Relaxed structures from a DFT study of the aqueous cleavage of the Si-N bond of Si(OSiH3)2(NH2)-NHSiH3 (a cluster model of silicon oxynitride) by OH⁻; 3 further explicit waters

They can include metastable forms and fragments. Learned potentials proposed many of the starting structures.

An intermediate (19 H, 2 N, 6 O and 4 Si atoms, charge -1, singlet), relaxed in B3LYP-D4 in a continuum of water:
31
pbc="F F F"
N -1.463 -0.27 -1.228
Si 0.049 -0.411 0.087
O 0.786 -1.377 -1.085
Si 2.188 -2.228 -1.025
O 1.368 -0.647 1.223
Si 2.442 0.35 1.929
N -1.06 -1.136 1.213
Si -0.617 -1.762 2.756
O 0.309 1.221 -0.014
O -3.259 2.032 -0.244
O -0.392 1.451 -3.56
O -1.126 2.827 -1.487
H -1.137 0.128 -2.119
H -1.859 -1.189 -1.439
H 2.17 -3.278 0.024
H 2.33 -2.899 -2.343
H 3.379 -1.363 -0.825
H 1.796 1.396 2.767
H 3.322 1.033 0.944
H 3.309 -0.468 2.819
H -2.042 -1.241 0.964
H 0.339 -2.899 2.712
H -0.069 -0.753 3.701
H -1.874 -2.283 3.37
H -3.053 2.047 0.701
H -2.229 0.333 -0.897
H -2.439 2.429 -0.699
H -0.636 2.067 -2.787
H 0.562 1.31 -3.476
H -0.835 3.745 -1.392
H -0.257 1.836 -0.588
